We ran PET-OMat-S (machine-learned potential) on Co₃Ag₃O₄ (R3̄m) (remark: not the ground state) and found that its second-order elastic constant C11 is 55.91 GPa, its second-order elastic constant C12 is 44.97 GPa, its second-order elastic constant C13 is 13.82 GPa, its second-order elastic constant C33 is 33.99 GPa and its second-order elastic constant C44 is -0.10 GPa.

When CsNa2LaI6 (R3) is calculated with SevenNet-l3i5+D3(BJ) (machine-learned potential) (remark: without LO-TO splitting), the highest optical phonon frequency at Γ is 148 cm⁻¹.